Calculated properties

formula	symmetry	case	method	remark	E_f [eV]
Sc7GaN8	C2/m	neutral H interstitial, 32-atom cell, from the pure elements	r²SCAN	-	0.9
Ta-Mo-Ir compound Ta4Mo3Ir	No. 47	neutral point defect V_Mo (8-fold site), 32-atom supercell, referenced to the pure elements	r2SCAN+SOC	doubtful: it includes the strain energy of another functional's geometry	3.4
cobalt niobium germanide CoNbGe2	No. 129	neutral point defect Ge_Co, 32-atom supercell, referenced to the pure elements	SevenNet-l3i5 (machine-learned potential)	-	1.3
sodium strontium tantalum oxide NaSr2Ta3O9	No. 164	neutral point defect V_Ta (site 1 of 2), 30-atom supercell, referenced to the pure elements	HSE06	doubtful: it includes the strain energy of another functional's geometry	5.3